r2SCAN shifted to the HSE06 gap run on trigonal Cs3 K1 O6 Se2 [P-3m1] finished: direct optical absorption onset E_onset at 1 μm⁻¹ = 5.58 eV, calculated absorption onset relative to the band gap = 0.05 eV, direct optical absorption onset E_onset at 10 μm⁻¹ = 5.68 eV, direct-transition absorption coefficient α(589 nm) = 0.00 per μm, ideal solar conversion efficiency of a 0.5 micron thick PV cell without phonon-assisted absorption = 0.0 %